crystal; case; method; remark; result
O2 adsorbed on Ge(100)-(2×1), with one OH and one H on each dimer, and every OH on the same side of the row; coverage 0.78 per nm², intact; r2SCAN+rVV10; "not checked against measurements; at best metastable, as a reacted form is lower in r2SCAN+rVV10; a bond of the surface opens"; adsorption energy (negative if bound) -0.70 eV
alpha-aluminum(III) oxide; palladium substitutional on aluminum (Pd_{Al}), most stable configuration of each charge state; DFT-HSE06; "the supercell may bias an open shell's anisotropy; not checked against measurements"; "slope of the formation energy with tensile biaxial strain in the (001) plane (charge 0) -187 meV/%; slope of the formation energy with tensile strain under uniaxial stress along [100] (charge 0, minimum over orientations) -95 meV/%; slope of the formation energy with tensile strain under uniaxial stress along [100] (charge 0, maximum over orientations) -39 meV/%"